DFT results

With r2SCAN, we obtain for silicon atom replacing aluminum at the Σ3 [1-10](111) symmetric tilt grain boundary in NiAl of CsCl type (most stable site, solute coverage of 1 atom per 0.57 nm²) a shortest Si-Ni distance from the solute of 2.33 Å, a shortest Si-Al distance from the solute of 2.88 Å, a Bader charge of the Si solute of 0.25 e and a Voronoi volume of the Si solute of 12.0 Å³.